{"compound": "HfSeTe", "space_group": "P-6m2", "method": "PBE+D3(BJ)", "volume per atom [A^3/atom]": 26}
{"compound": "Ti2MoN3", "space_group": "Immm", "method": "SevenNet-l3i5 (machine-learned potential)", "lowest q = 0 optical phonon frequency ν_opt (minus sign if imaginary) [cm^-1]": -108.3}
{"compound": "ordered Zr0.5Ti0.5N", "space_group": "P-6m2", "system": "(0001) plane strained biaxially by +0.75%", "method": "LDA", "density of states N(E) averaged over approximately EF ± 0.2 eV [states/eV per atom]": 0.258, "elastic strain energy [meV atom⁻¹]": 1.964, "average in-plane stress (σxx + σyy)/2 (tensile > 0) [GPa]": 4.755}
{"compound": "CdPbSeTe", "space_group": "P3m1", "method": "MACE-MPA-0+D3(BJ) (machine-learned potential)", "remark": "without LO-TO splitting", "highest optical phonon frequency at Γ [cm^-1]": 159}